At the r2SCAN with HSE06 band edges level, a Cu-on-Zn antisite defect (Cu_Zn) in copper zinc tin sulphide (Cu₂ZnSnS₄) in No. 82 shows a no. of unpaired electrons for defect charge 0 of 1 and a no. of unpaired electrons for defect charge -1 of 0.00.